Q: What does PBEsol give for O diffusion along the coincidence interface of Ru(0001) with N-terminated TiN(111) (16:13 coincidence cell, rotation angle 13.9°, TiN strained by 0.3% and 0.3%) (remark: the same calculation in r2SCAN missed its lab check; an idealized interface)?
A: The relative stability of substitutional O (energy above the lowest-energy O state there) is 0.00 eV.